Crystal, Symmetry, System, Functional, Remark, Result
tetragonal CaCu2P, "I-4m2, no. 119", -, HISS, -, min. optical phonon freq. at Γ (imag. as negative) 98.15 cm⁻¹
orthorhombic RuIn2, "Fddd, no. 70", under 3 GPa pressure, PBEsol, -, min. optical phonon freq. at Γ (imag. as negative) 49.18 cm⁻¹
trigonal GaSc4InN6, "P3m1, no. 156", -, r2SCAN, -, "min. optical phonon freq. at Γ (imag. as negative) 84.25 cm⁻¹; lattice thermal conductivity (κxx + κyy + κzz)/3 at room temperature 6.890 W m⁻¹ K⁻¹; lattice thermal conductivity perpendicular to the c axis at room temperature 7.748 W m⁻¹ K⁻¹; κl,avg (300 K, no isotope scattering) 6.901 W m⁻¹ K⁻¹"
cubic ZrPtNi4, "F-43m, no. 216", under 5 GPa pressure, PBEsol, -, min. optical phonon freq. at Γ (imag. as negative) 128.8 cm⁻¹
hexagonal V3Ag4, "P6/mmm, no. 191", -, HSE06, -, min. optical phonon freq. at Γ (imag. as negative) -156.3 cm⁻¹
tetragonal Ba2IrZnN, "P4/mmm, no. 123", uniaxially strained by -1% along [110], r2SCAN, -, min. optical phonon freq. at Γ (imag. as negative) 28.88 cm⁻¹
trigonal ordered Sn0.25Ge0.75S, "P3m1, no. 156", -, rVV10, -, min. optical phonon freq. at Γ (imag. as negative) 64.76 cm⁻¹
cubic Hf2RuAu, "Fm-3m, no. 225", -, SevenNet-l3i5 (machine-learned potential), -, min. optical phonon freq. at Γ (imag. as negative) -58.77 cm⁻¹
rhombohedral ZrMo4, "R-3m, no. 166", -, PBEsol, -, min. optical phonon freq. at Γ (imag. as negative) 191.3 cm⁻¹
tetragonal LaAgSi, "I41md, no. 109", under biaxial strain of -1.2% in the (001) plane, PET-MAD-S 1.6 (machine-learned potential), -, min. optical phonon freq. at Γ (imag. as negative) 74.41 cm⁻¹
rhombohedral ordered Cd0.25Hg0.25Zn0.5S, "R3m, no. 160", uniaxially strained by -4.5% along [11-20], MACE-MPA-0 (machine-learned potential), -, min. optical phonon freq. at Γ (imag. as negative) 26.05 cm⁻¹
rhombohedral HgSnF6, "R-3, no. 148", -, AM05, -, min. optical phonon freq. at Γ (imag. as negative) 75.66 cm⁻¹
tetragonal Ca2IrH5, "I4mm, no. 107", -, SOGGA, -, min. optical phonon freq. at Γ (imag. as negative) 154.9 cm⁻¹
orthorhombic HfNbTi2C4, "Cmmm, no. 65", -, PET-MAD-S 1.6 (machine-learned potential), -, min. optical phonon freq. at Γ (imag. as negative) 140.6 cm⁻¹
trigonal ordered In0.5Ga1.5NAs, "P3m1, no. 156", -, PET-MAD-S 1.6 (machine-learned potential), -, min. optical phonon freq. at Γ (imag. as negative) 31.18 cm⁻¹
rock-salt ZrC, "Fm-3m, no. 225", uniaxially strained by +2% along [111], HSE06, -, min. optical phonon freq. at Γ (imag. as negative) 386.2 cm⁻¹
orthorhombic ordered Hf1.5Ti0.5Ge, "Fmm2, no. 42", -, PBEsol, -, min. optical phonon freq. at Γ (imag. as negative) 95.20 cm⁻¹
tetragonal ZrPdNiSi2, "I-4m2, no. 119", -, HISS, -, min. optical phonon freq. at Γ (imag. as negative) 108.2 cm⁻¹
trigonal ordered Hf0.5Zr1.5In, "P-3m1, no. 164", -, PET-OMat-S (machine-learned potential), -, min. optical phonon freq. at Γ (imag. as negative) 49.45 cm⁻¹
orthorhombic V5Pd, "Cmmm, no. 65", -, HSE06, -, min. optical phonon freq. at Γ (imag. as negative) 151.5 cm⁻¹
orthorhombic HfNb2C2, "Immm, no. 71", -, MACE-MPA-0 (machine-learned potential), -, min. optical phonon freq. at Γ (imag. as negative) 119.6 cm⁻¹
Pb3Sn3S4Se2, P3m1, -, PBEsol, -, min. optical phonon freq. at Γ (imag. as negative) 30.51 cm⁻¹
zinc-blende GaAs, "F-43m, no. 216", applied [001]–[110] shear of +2.25%, PET-OMAD-S (machine-learned potential), -, min. optical phonon freq. at Γ (imag. as negative) 252.4 cm⁻¹
Ta10AgAu, C2/m, -, EAM (force field), doubtful: it relaxed to a cell whose proportions differ from the given one's by over 8%, min. optical phonon freq. at Γ (imag. as negative) 57.60 cm⁻¹
monoclinic ordered Cs0.5KRb0.5AuP, "Pm, no. 6", under biaxial strain of +2% in the (001) plane, r2SCAN, -, min. optical phonon freq. at Γ (imag. as negative) 31.83 cm⁻¹
monoclinic Li2YBiTe4, "P2/m, no. 10", -, r2SCAN, -, min. optical phonon freq. at Γ (imag. as negative) 34.24 cm⁻¹; average high-frequency dielectric constant 10.05; static refractive index n(0) averaged over directions 3.170
cubic BN, "F-43m, no. 216", applied [110]–[001] shear of +4.5%, GFN1-xTB (tight binding), -, min. optical phonon freq. at Γ (imag. as negative) 955.2 cm⁻¹
rhombohedral HfCuNi3Zn, "R3m, no. 160", -, PET-OMat-S (machine-learned potential), -, min. optical phonon freq. at Γ (imag. as negative) 89.36 cm⁻¹
monoclinic ordered Hg0.25Zn0.75S0.5Se0.5, "Pm, no. 6", "+3% [100] uniaxial strain, lateral dimensions fixed", MACE-MPA-0 (machine-learned potential), -, min. optical phonon freq. at Γ (imag. as negative) 32.09 cm⁻¹
monoclinic ZnGa2GeN4, "Pm, no. 6", using the ZnAl2GeN4 cell parameters, PBEsol, -, min. optical phonon freq. at Γ (imag. as negative) 119.6 cm⁻¹
tetragonal Y2AuO2, "I4/mmm, no. 139", -, MACE-MPA-0 (machine-learned potential), -, min. optical phonon freq. at Γ (imag. as negative) 29.77 cm⁻¹
trigonal LiCdSBr, "P3m1, no. 156", -, LDA, -, min. optical phonon freq. at Γ (imag. as negative) 43.21 cm⁻¹